{"compound": "Sn2GeCdO4", "system": "isolated sheet, with the lattice vectors of Sn2GeZnO4", "method": "revPBE", "remark": "doubtful", "ionization energy [eV]": 4.26}
{"compound": "BiNbS2Se2", "system": "isolated sheet, under an in-plane biaxial strain of +3%", "method": "PBEsol", "remark": "doubtful", "ionization energy [eV]": 5.72}
{"compound": "WSe2 (tungsten selenide)", "system": "isolated sheet", "method": "PBE", "ionization energy [eV]": 5.10}
{"compound": "ordered Sn0.5Ge0.5Sb2Te4", "system": "isolated sheet, under an in-plane biaxial strain of +2%", "method": "HSE06", "ionization energy [eV]": 4.98}